## 4H-SiC [P63mc], Er on C's site, 4H polytype, quasi-cubic (k) C site, charge +2, 1 unpaired electron, Er relaxed off the site, no free-carrier scattering, 1e20 defects/cm³
r2SCAN + T-matrix and Boltzmann transport results
remark: this method missed its lab check on dopants that give free carriers; the defect's scattering is probably a little low; leaves out scattering by the defect's spin or reorientation
average inverse relaxation time for phonon-defect scattering at 2 THz (force-constant change ΔK only): 0.57 ns⁻¹
average inverse relaxation time for phonon-defect scattering at 3 THz (force-constant change ΔK only): 3.5 ns⁻¹
average inverse relaxation time for phonon-defect scattering at 4 THz (force-constant change ΔK only): 17 ns⁻¹
average inverse relaxation time for phonon-defect scattering at 6 THz (force-constant change ΔK only): 220 ns⁻¹
average inverse relaxation time for phonon-defect scattering at 8 THz (force-constant change ΔK only): 220 ns⁻¹
average inverse relaxation time for phonon-defect scattering at 12 THz (force-constant change ΔK only): 240 ns⁻¹

## bixbyite In2O3 [Ia-3], Fe_In, S6-symmetric In site, charge +2, 3 unpaired electrons, no free-carrier scattering, 1e20 defects/cm³
PBEsol (partly with r2SCAN force constants) + T-matrix and Boltzmann transport results
remark: the same calculation in r2SCAN missed its lab check on dopants that give free carriers; the defect's scattering is probably a little low; leaves out scattering by the defect's spin or reorientation; the change in the bonds probably reaches beyond the atoms calculated
average inverse relaxation time for phonon-defect scattering at 0.5 THz (force-constant change ΔK only): 0.039 ns⁻¹
average inverse relaxation time for phonon-defect scattering at 1 THz (force-constant change ΔK only): 0.56 ns⁻¹
average inverse relaxation time for phonon-defect scattering at 1.5 THz (force-constant change ΔK only): 2.6 ns⁻¹
average inverse relaxation time for phonon-defect scattering at 2 THz (force-constant change ΔK only): 9.8 ns⁻¹
average inverse relaxation time for phonon-defect scattering at 3 THz (force-constant change ΔK only): 65 ns⁻¹
average inverse relaxation time for phonon-defect scattering at 4 THz (force-constant change ΔK only): 83 ns⁻¹